Computed values

Within HSEsol, a niobium-for-tantalum substitution (Nb_Ta) in TaSn3SSe7 (P3m1) (1-in-4 replacement) is found to have a density of states N(E) averaged over approximately EF ± 0.4 eV of 0.167 states/eV per atom.

Within PBEsol, Ti8Si2CN3 (Cm) is found to have a density of states N(E) averaged over approximately EF ± 0.4 eV of 0.491 states/eV per atom and a ΔE_mix vs. Cmcm Ti4SiN2 and Cmcm Ti4SiC2 of -6.737 meV atom⁻¹.

Within rMS-RPBEl, a zirconium-for-tantalum substitution (Zr_Ta) in TaMoN (P4/nmm) (1-in-8 replacement) is found to have a density of states N(E) averaged over approximately EF ± 0.4 eV of 0.266 states/eV per atom.

A zinc-for-indium substitution (Zn_In) (site 4 of 4) in AuAgIn (P3m1) (1-in-16 replacement) was studied in PBEsol, where its density of states N(E) averaged over approximately EF ± 0.4 eV equals 0.301 states/eV per atom.